r2SCAN+rVV10 run on melt-quenched amorphous Ge₀.₂₁Si₀.₁₈S₀.₆₁ (remark: a learned potential made the glass; this method failed its lab check; its conductivities tend to be low) finished: Allen-Feldman thermal conductivity at 600 K = 0.230 W/(m K)
r2SCAN+rVV10 run on amorphous B45C37H18 at 2.397 g/cm³ (remark: a learned potential made the glass; the glass is under strong stress; this method failed its lab check; its conductivities tend to be low) finished: Allen-Feldman thermal conductivity at 600 K = 2.27 W/(m K)
r2SCAN+D3 run on melt-quenched amorphous Ge₀.₃₄Si₀.₁₉Te₀.₀₉₄Se₀.₃₇₆ (remark: a learned potential made the glass) finished: formation energy = -0.108 eV/atom
r2SCAN run on amorphous AlN, interstitial C, mean over sites, Fermi level at the valence band's top, against graphite (remark: the same calculation in HSE06 failed its lab check in oxides; a learned potential made the glass) finished: formation energy E^f[X^q] at q = +3 = 1.30 eV, formation energy E^f[X^q] at q = +2 = 0.80 eV, formation energy E^f[X^q] at q = +1 = 2.05 eV, formation energy E^f[X^q] at q = 0 = 3.28 eV, formation energy E^f[X^q] at q = -1 = 4.97 eV, formation energy E^f[X^q] at q = -2 = 6.99 eV